Simulation summary

We ran PBEsol0 on KCrSbAsS7 (P1) (remark: doubtful: it includes the strain energy of another functional's geometry) and found that its energy of mixing from KCrAs2S7 and KCrSb2S7 in the C2 structure is 2.994 meV/atom.